r2SCAN meta-GGA run on Rh3Te2 (Cmcm, #63) finished: colour parameter L* = 78, CIELAB a* = 2, b* coordinate in CIELAB colour space = -2, CIELAB chroma C* = 3